DFT results

Task: estimate the rev-vdW-DF2 result for a neutral vacancy on the tungsten sublattice (V_W) (site 1 of 2) in NbW2MoS8 (niobium tungsten molybdenum sulfide) (space group P3m1, #156) (36-atom cell).
Answer: density of states within about 0.4 eV of the Fermi level 0.242 states/eV per atom

Q: What does r²SCAN give for the (110) surface of B2 MgSc (space group Pm-3m) (12.6 Å film)?
A: The surface energy is 1.2 J/m².

Task: estimate the MACE-MPA-0 (machine-learned potential) result for Pb3ZrHfSnO9 (space group Cm).
Answer: bulk modulus 122 GPa

Task: estimate the PBE+D3 result for a neutral Ga-on-In antisite (site 3 of 3) in In3GaSe4 (space group P3m1) (32-atom cell, from the pure elements) (remark: doubtful: it includes the strain energy of another functional's geometry).
Answer: formation energy -0.2 eV

Task: estimate the r²SCAN result for TaNb3O8 (space group C2/m) (remark: doubtful: it includes the strain energy of another functional's geometry).
Answer: formation energy -2.7 eV per atom

Task: estimate the GGA-PBE result for the (11-20) surface of Mg2SSe (space group R3m) (6.1 Å film) (remark: doubtful: it includes the strain energy of another functional's geometry).
Answer: surface energy 0.6 J/m²

Task: estimate the GGA-PBE result for the (0001) surface of MgSiO3 ilmenite (9.1 Å film).
Answer: surface energy 1.0 J/m²

Q: What does GGA-PBE give for cubic spinel SiGe2N4?
A: The mean electronic relative permittivity is 6.436.

Q: What does GGA-PBEsol give for the (100) surface of SnGe (tin germanide) (space group Pmm2, #25) (15.3 Å film, hydrogen-capped)?
A: The calculated band gap is 0.0 eV.

Q: What does GGA-PBEsol give for Na4SiGeO6 (space group Cm, #8) (remark: doubtful: it includes the strain energy of another functional's geometry)?
A: The energy of mixing from Na2SiO3 and Na2GeO3 in the Cmc21 structure is 3.756 meV/atom.

Task: estimate the GGA-PBEsol result for a neutral vacancy on the silicon sublattice (V_Si) (site 12 of 13) in SnSi13 (tin silicide) (space group Cm, #8) (42-atom cell, Sn-rich).
Answer: formation energy 3.3 eV

Task: estimate the MACE-MPA-0 (machine-learned potential) result for the (001) surface of InGaBi2 (space group P-4m2) (9.6 Å film).
Answer: surface energy 0.1 J/m²

Q: What does MACE-MPA-0+D3(BJ) (machine-learned potential) give for a gold substitutional on magnesium (Au_Mg) in β-NaFeO2-type MgSiN2 (1 in 8)?
A: The substitution energy is 5.0 eV.

Q: What does PET-MAD-S 1.6 (machine-learned potential) give for SnPb3Se4 (tin lead selenide) (space group Pm-3m, #221)?
A: The bulk modulus is 48 GPa.

Task: estimate the CHGNet 0.3.0 (machine-learned potential) result for CoNiZrTiO6 (space group R3).
Answer: bulk modulus 117 GPa

Task: estimate the GGA-PBEsol result for the (110) surface of MgO (space group Fm-3m) (14.9 Å film).
Answer: surface energy 2.3 J/m²
Experiment gives MgO (Fm-3m) a mean surface energy of 1 J/m² (298 K).

Task: estimate the SevenNet-0 (machine-learned potential) result for TaNb3N4 (tantalum niobium nitride) (space group P-6m2, #187) (remark: without LO-TO splitting).
Answer: highest zone-center phonon 558 cm⁻¹

Task: estimate the GGA-PBE result for the (100) surface of TiWO5 (titanium tungsten oxide) (space group Pmn21, #31) (5.7 Å film).
Answer: electron affinity 5.2 eV

Task: estimate the GGA-PBEsol result for AuInSn2 (space group P4/mmm).
Answer: bulk modulus 60 GPa

Q: What does PET-OMat-S (machine-learned potential) give for a neutral vacancy on the tellurium sublattice (V_Te) (next to 3 Ge and 3 Sb) in a sheet of GeSb2SeTe3 (28-atom cell, from the pure elements)?
A: The formation energy is 1.2 eV.

Q: What does SevenNet-0 (machine-learned potential) give for a neutral vacancy on the nitrogen sublattice (V_N) (site 1 of 4) in Nb3Mo5N8 (niobium molybdenum nitride) (space group Pmm2, #25) (32-atom cell, from the pure elements)?
A: The formation energy is 1.6 eV.

Q: What does GGA-PBE give for Zn3AlGaO6 (zinc aluminum gallium oxide) (space group Pm, #6)?
A: The density is 5.227 g/cm³, the mean distance to the nearest neighbour is 1.957 Å, the lattice constant a is 5.532 Å, the lattice constant b is 3.189 Å, the lattice constant c is 14.13 Å and the β of the conventional cell is 97.49 °.

Task: estimate the GGA-PBE result for a silver substitutional on bismuth (Ag_Bi) in C15 KBi2 (1 in 16) (remark: doubtful: the k-mesh, or the interpolation on it, may be too coarse).
Answer: density of states within about 0.4 eV of the Fermi level 0.307 states/eV per atom

Task: estimate the GGA-PBEsol result for the (110) surface of roquesite (CuInS2) (5.9 Å film).
Answer: electron affinity 4.4 eV
Experimentally, CuInS2 (chalcopyrite, I-42d) has an electron affinity of 4.04 eV.

Task: estimate the MACE-MPA-0 (machine-learned potential) result for ScCdAlO4 (space group R3m).
Answer: volume 12 Å³ per atom

Q: What does MACE-MPA-0 (machine-learned potential) give for Li2S3 (lithium sulfide) (space group Cmc21, #36)?
A: The shear modulus (Hill average) is 7.76 GPa, the Young's modulus (Hill average) is 20.30 GPa, the highest zone-centre vibration of the computed cell is 434.9 cm⁻¹, the Poisson's ratio (Hill average) is 0.308, the longitudinal speed of sound in a polycrystal is 3.908 km/s and the transverse speed of sound in a polycrystal is 2.059 km/s.

Task: estimate the HSEsol result for WTeO6 (space group R-3, #148).
Answer: calculated smallest direct gap 3.693 eV

Q: What does GGA-PBEsol give for HfSi2N4 (space group P21/m, #11)?
A: The mean distance from Hf to its 4 nearest neighbours is 2.042 Å.

Q: What does GGA-PBEsol give for Hf3ZrO8 (hafnium zirconium oxide) (space group I-42m, #121)?
A: The density is 9.541 g/cm³, the mean distance to the nearest neighbour is 2.070 Å, the lattice constant a is 5.052 Å, the lattice constant c is 10.29 Å and the mean distance from Zr to its 4 nearest neighbours is 2.062 Å.

Task: estimate the GGA-PBE result for PtPdGe2 (platinum palladium germanide) (space group Pmn21, #31).
Answer: volume 17 Å³ per atom

Q: What does GGA-PBEsol give for Zn substituting for Al (next to 8 Al and 4 Mg) in MgAl3 (space group Cmmm) (1 in 24)?
A: The lattice constant a is 5.803 Å, the lattice constant b is 8.169 Å, the lattice constant c is 2.945 Å, the mean distance from the doped site to its 12 nearest neighbours is 2.899 Å and the change in volume per atom is -0.331 %.

Q: What does r²SCAN give for the (110) surface of zincblende InSb (11.4 Å film)?
A: The calculated smallest direct gap is 1.027 eV.
Measurements on bulk InSb (cubic, F-43m) find a band gap of 0.18 eV (300 K).